DFT results

amorphous SiO_x network with stoichiometry x = 1.75 (represented by Si40O70), reaction Si-O + H2O → Si-OH + H-O of one molecule with one Si-O bond, at one 1.62 Å bond picked as typical, with the attacked Si bonded to 4 O, and the leaving O to 2 Si at an angle of 125° to the bond by r²SCAN on r²SCAN+rVV10 geometries (remark: the same calculation in r2SCAN+rVV10 missed its lab check on reaction energies; the glass is a bond-switching model) -> Δ_rE relative to the infinitely separated molecule and glass, negative if exoergic 0.77 eV
B4C (Cm), interstitial P by DFT-HSE06 (remark: a lower state may be missing; this method missed its lab check on levels) -> photoluminescence linewidth at 300 K for recombination of a valence-band hole with the defect in charge state -1 0.36 eV
pre-reactive complex for gas-phase ligand exchange between Co(CH2CHCH2)(CO)3 and Zn(C2H5)2 to form Co(C2H5)(CO)3 and Zn(CH2CHCH2)(C2H5), singlet by ωB97X-D3(BJ) -> entropy relative to the separated reactants at 298 K and 1 bar -191.1 J/(mol K), Co–Zn bond length (additional bond between the reactants) 2.35 angstrom, Mayer bond order of the additional Co–Zn bond between the two reactants 0.42, Hirshfeld charge of the first reactant fragment -0.06 e
loss of one H atom from adsorbed CH3C(CH)CH3 to the Ni(111) surface, leaving CH3C(C)CH3* and H* by harmonic transition-state theory on r²SCAN+rVV10//rev-vdW-DF2 (remark: the same calculation in rev-vdW-DF2 missed its lab check on barriers) -> lg(k_fwd/s⁻¹) at 200 °C 10.7, lg(k_fwd/s⁻¹) at 300 °C 11.2, lg(k_fwd/s⁻¹) at 400 °C 11.6, common logarithm of the rate constant of the back reaction in s⁻¹ per site, at 300 °C and unit coverages 7.4
N on O's site in amorphous In-Zn oxide (In:Zn = 1:5), at an O site originally bonded to Zn at 2.02 Å, Zn at 2.04 Å, Zn at 2.05 Å, In at 2.30 Å by DFT-r2SCAN (remark: a learned potential made the glass; not checked against measurements, and a related check on crystals missed; a single hole may be bound too weakly; one site in one model) -> trap depth E_c − E_t (+/0) 0.35 eV, trap depth E_c − E_t (0/-) 0.37 eV, trap level E_t − E_v (+/0) 0.52 eV, trap level E_t − E_v (0/-) 0.50 eV
F-doped amorphous In-Zn-O (one F_O, In:Zn = 1:3), at an O site originally bonded to In at 2.08 Å, In at 2.11 Å, Zn at 2.15 Å, In at 2.35 Å, Fermi level at the conduction band minimum, against ½F2 and ½O2 by DFT-HSE06 (remark: a learned potential made the glass; not checked against measurements; one site in one model) -> energy of formation for charge state +1 -1.39 eV
polar orthorhombic (Pca21) ZrO2 with Y on 6.25% of the cation sites and Ta on 6.25% of the cation sites, (001) film at -2% biaxial strain, one quasi-random Zr28Y2Ta2O64 cell, single domain, axis 1 the long one and 3 along the polarization as counted from fluorite by r²SCAN+rVV10 -> clamped-ion piezoelectric constant e33 0.69 C m⁻², internal-strain term of e33 -1.72 C m⁻², clamped-ion C33 438 GPa
random bcc W0.75Mo0.25 at a shear displacement of b/2 on the (110) plane (b = 1/2[1-11]), without segregation by DFT-r2SCAN (remark: not checked against measurements) -> GSFE 1857 mJ/m²